Computed values

With DFT (PBEsol), we obtain for the (010) surface of TiO2 [Pnma] (3.7 Å film) a mean nearest-neighbour (NN) spacing of 1.808 Å, a slab thickness between the outermost nuclei of 2.433 Å and a minimum interatomic distance of 1.803 Å.
Calculations on the (010) Hf2Ti2CN surface [#65] (11.4-Å-thick slab) with DFT (PBE) yield a mean nearest-neighbour (NN) spacing of 2.154 Å, a slab thickness between the outermost nuclei of 10.59 Å and a minimum interatomic distance of 2.109 Å.
Calculations on the (100) surface plane of SrSnP (strontium tin phosphide) [#129] (8.6-Å-thick slab) with DFT (PBEsol) yield a mean nearest-neighbour (NN) spacing of 2.622 Å, a slab thickness between the outermost nuclei of 6.413 Å and a minimum interatomic distance of 2.395 Å.
With DFT (PBEsol), we obtain for a thin (11-20)-oriented layer of Ca2N (calcium nitride) (thickness ≈ 9 Å, Sr substituted for the outermost Ca) a mean nearest-neighbour (NN) spacing of 2.306 Å, a vertical distance between the top and bottom atoms of 7.410 Å and a nearest-neighbour distance from a substitution site to the rest of the slab of 2.305 Å.